{"compound": "vapor-phase Ru(CO)3(N2) splitting into neutral Ru(CO)2(N2) and CO fragments", "method": "B2GP-PLYP-D3(BJ)//ωB97X-D3(BJ)", "remark": "not checked against measurements", "BDE(0 K) [eV]": 1.78}
{"compound": "clean C54-TiSi2(001) surface", "system": "dicarbonyl(cyclopentadienyl)(ethyl)ruthenium adsorbed, 1.57 nm² surface unit cell", "method": "transition-state theory on optB88-vdW//r²SCAN+rVV10", "remark": "not checked against measurements; includes a rearrangement of the surface; the adsorbed molecule has a nearly broken bond; the slab has a lower form", "Arrhenius activation energy for molecular desorption (250 °C) [eV]": 2.47, "log10 of the rate coefficient for molecular desorption in s⁻¹ at 150 °C": -7.1, "log10 of the rate coefficient for molecular desorption in s⁻¹ at 250 °C": -1.4, "log10 of the rate coefficient for molecular desorption in s⁻¹ at 350 °C": 2.4, "log10 of the rate coefficient for molecular desorption in s⁻¹ at 450 °C": 5.1}
{"compound": "aluminum nitride", "system": "Mn_{Al}, q = +2, S = 2/2, without phonon–carrier scattering, n_def = 1×10²⁰ cm⁻³", "method": "PBEsol (partly with r²SCAN force constants) + T-matrix and Boltzmann transport", "remark": "the same calculation in r2SCAN missed its lab check on dopants that give free carriers; the defect's scattering is probably a little low; leaves out scattering by the defect's spin or reorientation", "average phonon-defect scattering rate at 2 THz due to force-constant changes only [ns⁻¹]": 0.18, "average phonon-defect scattering rate at 3 THz due to force-constant changes only [ns⁻¹]": 0.91, "average phonon-defect scattering rate at 4 THz due to force-constant changes only [ns⁻¹]": 2.9, "average phonon-defect scattering rate at 6 THz due to force-constant changes only [ns⁻¹]": 19, "average phonon-defect scattering rate at 8 THz due to force-constant changes only [ns⁻¹]": 59, "average phonon-defect scattering rate at 12 THz due to force-constant changes only [ns⁻¹]": 100}
{"compound": "the gas-phase dissociative electron attachment e⁻ + AsH2(OMe) → AsH(OMe) + H⁻", "method": "B2GP-PLYP-D3(BJ)//ωB97X-D3(BJ)", "remark": "not checked against measurements", "thermochemical threshold at 0 K [eV]": 2.37}
{"compound": "Al2Cl6/hydroxylated α-Al2O3(0001), bridging OH density 15.3 nm⁻²", "system": "molecularly adsorbed at 0.73 per nm²", "method": "r²SCAN+rVV10", "remark": "partly dissociated, with a bond stretched by over 18%", "surface deformation energy [eV]": 1.82, "E(adsorbate in adsorbed geometry) − E(relaxed free adsorbate) [eV]": 4.21, "interaction energy between the distorted adsorbate and distorted surface [eV]": -9.28, "non-local dispersion part of the adsorption energy [eV]": -0.64}
{"compound": "Cu/Ru(0001) (single adatom, B step, triangular microfacet)", "method": "transition-state theory on RPBE with PBEsol's prefactor", "remark": "the same calculation in r2SCAN+rVV10 missed its lab check on barriers; the prefactor is assumed, and may be tenfold off", "single-path rate of adatom descent at the step via atomic exchange at 25 °C [s⁻¹]": 7.8e-08, "single-path rate of adatom descent at the step via atomic exchange at 100 °C [s⁻¹]": 0.00062, "single-path rate of adatom descent at the step via atomic exchange at 250 °C [s⁻¹]": 18, "single-path rate of adatom descent at the step via atomic exchange at 400 °C [s⁻¹]": 5100}
{"compound": "CH3CC adsorbed on Co/Si-terminated CoSi(100)", "method": "rev-vdW-DF2", "remark": "this method missed its lab check", "formation energy relative to CH4(g) and H2(g) [eV]": 3.52}
{"compound": "the reaction SiH2N(CH3)2* → N(CH3)2* + SiH2* on Sc/Si-terminated ScSi(010) (axes c < a < b)", "method": "rev-vdW-DF2", "remark": "not checked against measurements; the program warned about an electronic state", "reaction energy with each species adsorbed separately [eV]": -0.17}